First-principles data

Task: estimate the r2SCAN+rVV10 result for Pt2SnBi2 (P21/m).
Answer: interband ε2 (3 eV) 13 and interband ε2 (5 eV) 7.1

Q: What does r2SCAN give for tetragonal Ag2SnZn (P4/mmm, tetragonal) (remark: elastically unstable)?
A: The density is 8.79 g/cm³.

Q: What does r2SCAN give for tetragonal HfLi2N2O2Zr (P4/mmm, tetragonal)?
A: The nearest neighbours (Hf–O) is 2.10 Å, the nearest neighbours (Li–N) is 2.10 Å and the nearest neighbours (Zr–O) is 2.10 Å.

Task: estimate the r2SCAN result for orthorhombic Cu11Ga3 (Amm2, orthorhombic).
Answer: states at the Fermi level 0.30 per eV per atom